Simulation summary

Within r2SCAN, Si: the Si(001) surface with 1 B, 2 Cl and 2 H added, structure dbf428 is found to have a relative energy (starting structure = 0) of 0.21 eV.